Computed values

When PbSnF4 (lead tin fluoride) in Amm2 is calculated with PBEsol, the volume per atom is 17.2 A^3/atom.
We ran r2SCAN on KLaSeTe in R3m and found that its E_form is -1.93 eV per atom.